[DFT-PBEsol] Hf2N2S (P63/mmc), -1.5% biaxial strain in the (0001) plane (remark: without LO-TO splitting): highest zone-center phonon frequency = 655 cm⁻¹
[DFT-PBEsol] tetragonal ordered Sr0.5Ca0.5SnO3 (No. 123): mean electron effective mass = 0.21 electron masses
[MACE-MPA-0 (machine-learned potential)] orthorhombic BGeMn2 (No. 31) (remark: without LO-TO splitting): highest zone-center phonon frequency = 539 cm⁻¹
[DFT-PBE] BaCa2Ti3O9 (Cmmm), at 4.5 GPa: volume = 11.9 Å³ per atom